{"compound": "hexagonal HfRuGe", "space_group": "P-62m", "method": "r²SCAN", "remark": "has imaginary modes", "softest phonon mode frequency (negative if unstable) [cm^-1]": -83, "maximum phonon frequency [cm^-1]": 300}
{"compound": "rhombohedral BaNi₂(PO₄)₂", "space_group": "R-3", "method": "PBEsol+U", "remark": "without LO-TO splitting", "maximum zone-center phonon frequency (no LO-TO splitting) [cm^-1]": 1138}
{"compound": "monoclinic MnP₂O₆", "space_group": "C2/c", "method": "r2SCAN+U", "rms atomic displacement of manganese per Cartesian direction at 0 K [Å]": 0.045, "rms atomic displacement of phosphorus per Cartesian direction at 0 K [Å]": 0.042, "rms atomic displacement of oxygen per Cartesian direction at 0 K [Å]": 0.060}
{"compound": "rhombohedral Ba₇Rh(BO₃)₆", "space_group": "R-3", "method": "r²SCAN", "√⟨u_c²⟩ of Ba at 298 K [Å]": 0.098, "rms thermal displacement of Ba atoms normal to the c axis at 298 K [Å]": 0.101, "√⟨u_c²⟩ of Rh at 298 K [Å]": 0.063, "rms thermal displacement of Rh atoms normal to the c axis at 298 K [Å]": 0.074, "√⟨u_c²⟩ of B at 298 K [Å]": 0.085, "rms thermal displacement of B atoms normal to the c axis at 298 K [Å]": 0.091}
{"compound": "trigonal NiPdV₂O₈", "space_group": "P-3m1", "system": "calculated at 300 K", "method": "r2SCAN+U", "upper cut-off frequency enclosing 50% of the integrated spectral thermal conductivity κ(ω) [cm^-1]": 76, "upper cut-off frequency enclosing 90% of the integrated spectral thermal conductivity κ(ω) [cm^-1]": 247}
{"compound": "SrTiV2O8", "space_group": "C2/m", "system": "holes", "method": "HSE06 + SOC", "S (900 K, doping 1e+18 cm⁻³) [μV/K]": 768, "S (900 K, doping 1e+19 cm⁻³) [μV/K]": 570, "S (900 K, doping 1e+20 cm⁻³) [μV/K]": 373, "S (900 K, doping 1e+21 cm⁻³) [μV/K]": 183}
{"compound": "monoclinic Ca₂Sn₃O₈", "space_group": "C2/m", "system": "n-type carriers", "method": "HSE06 + SOC", "S (300 K, doping 1e+18 cm⁻³) [μV/K]": -367, "S (300 K, doping 1e+19 cm⁻³) [μV/K]": -180, "S (300 K, doping 1e+20 cm⁻³) [μV/K]": -53}
{"compound": "monoclinic Cu₂CdGeSeS₃", "space_group": "Cm", "system": "mobile holes (h⁺)", "method": "HSE06 + SOC", "S (300 K, doping 1e+18 cm⁻³) [μV/K]": 541, "S (300 K, doping 1e+19 cm⁻³) [μV/K]": 348, "S (300 K, doping 1e+20 cm⁻³) [μV/K]": 183, "S (300 K, doping 1e+21 cm⁻³) [μV/K]": 64}
{"compound": "half-Heusler MgPtSb", "space_group": "F-43m", "method": "r²SCAN", "rms atomic displacement of magnesium per Cartesian direction at 298 K [Å]": 0.094, "rms atomic displacement of platinum per Cartesian direction at 298 K [Å]": 0.085, "rms atomic displacement of antimony per Cartesian direction at 298 K [Å]": 0.076}
{"compound": "tetragonal Cu₄TiSe₄", "space_group": "I-42m", "system": "mobile holes (h⁺)", "method": "r2SCAN + SOC", "remark": "The undoped crystal's own electrons and holes change the coefficient by 10 μV/K or more up to 10¹⁸ per cm³ at 900 K, and the second set's often at heavier doping and lower temperature too. Those values hang on the gap, and on giving electrons and holes the same relaxation time. r2SCAN usually makes a gap too narrow. HSE06 gives these bands a gap of 2.05 eV", "S (300 K, doping 1e+18 cm⁻³) [μV/K]": 669, "S (300 K, doping 1e+19 cm⁻³) [μV/K]": 473, "S (300 K, doping 1e+20 cm⁻³) [μV/K]": 289, "S (300 K, doping 1e+21 cm⁻³) [μV/K]": 144}
{"compound": "orthorhombic AuInSnSe₃", "space_group": "Cmcm", "method": "HSE06 + SOC", "intrinsic electrical conductivity divided by the relaxation time at 300 K [×10¹⁸ per Ω m s]": 1.4e-05, "intrinsic electrical conductivity divided by the relaxation time at 600 K [×10¹⁸ per Ω m s]": 0.016, "intrinsic electrical conductivity divided by the relaxation time at 900 K [×10¹⁸ per Ω m s]": 0.22}
{"compound": "tetragonal MgAl₂GeN₄", "space_group": "I-42m", "system": "n-type carriers", "method": "HSE06 + SOC", "S (600 K, doping 1e+18 cm⁻³) [μV/K]": -563, "S (600 K, doping 1e+19 cm⁻³) [μV/K]": -367, "S (600 K, doping 1e+20 cm⁻³) [μV/K]": -187, "S (600 K, doping 1e+21 cm⁻³) [μV/K]": -60}